Computed values

| Compound | Symmetry | Method | Computed band gap [eV] |
|---|---|---|---|
| MgMoTeO6 | P21212 | an optimally tuned hybrid with spin-orbit coupling | 4.92 |